Calculated properties

Compound; Case; Functional; Remark; q_stable at EF = E_VBM of orthorhombic Hf0.5Zr0.5O2 [e]; Lowest-energy charge state with the Fermi level at the conduction-band minimum of orthorhombic Hf0.5Zr0.5O2 [e]
O vacancy with added Cl near the interface of orthorhombic Hf0.5Zr0.5O2(100) on amorphous SiO2; 0.3 Å from interface 1, on the orthorhombic Hf0.5Zr0.5O2 side; hybrid DFT (HSE06); "one site in one model; shallow levels aren't counted; includes a wider rearrangement of the stack"; 3; -1